compound  space group  system  experiment  theory  remark  net spin moment [Bohr magnetons per atom]
SrCaVO<sub>4</sub>  #107  -2.4% [001] uniaxial strain, lateral dimensions fixed  -  revPBE  -  0.1
BiCrO<sub>3</sub>  #155  -  BiCrO3 (C2/c): saturation moment per atom = 0.01 μB (in a saturating field, approximate weak net moment of antiferromagnet, below 120 K)  PBE0  -  0.6
FeCoNi<sub>2</sub>  #216  external pressure of 9 GPa  -  WC  -  1.4
VNiSi  #62  -  -  PBE  -  0.0
FePt<sub>2</sub>Ni  #123  external pressure of 4.5 GPa  -  r2SCAN  -  1.3
FeCo<sub>2</sub>Pd  #99  biaxial ε<sub>∥</sub> = +1.2%, (110) plane  -  PBE  -  1.6
MnFe6Pt  Cmmm  -  -  r2SCAN  -  2.5
Mn<sub>3</sub>Co<sub>3</sub>Ga<sub>2</sub>  #166  +2.4% biaxial strain parallel to (0001), zero out-of-plane strain  -  PBE  doubtful  0.3
VPtSe4  C2/m, monoclinic  -  -  PBE+D3(BJ)  -  0.2
antiperovskite Fe<sub>3</sub>GaC  -  in the ferromagnetic phase  -  LDA  -  0.6
FeIr  #166  +3% biaxial strain parallel to (0001), zero out-of-plane strain  -  PBEsol  -  0.0
Fe<sub>3</sub>Co<sub>2</sub>Pt  #164  -  -  LDA  -  1.9
MnCoNi6  P4/mmm  -1% uniaxial strain along [110]  -  PBEsol  -  1.1
Ni<sub>2</sub>In  #194  using the Cu<sub>2</sub>In cell parameters  -  r2SCAN  -  0.0
B1 NdS  -  [001] axis strained uniaxially by +1.2%  -  HSE06  -  1.6
MnSe<sub>2</sub>  #62  using the MnS<sub>2</sub> cell parameters  MnSe2 (P-3m1): saturation moment per atom = 1.3 μB (monolayer, film, approximate, MBE-grown on GaSe-seeded GaAs)  LDA  -  0.0